{"formula": "cubic F3IRb4", "sg": "Pm-3m", "xc": "r2SCAN+D3(BJ)", "remark": "doubtful: it includes the strain energy of another functional's geometry", "mixing energy relative to RbI and RbF in the Fm-3m structure [meV per atom]": 306.2}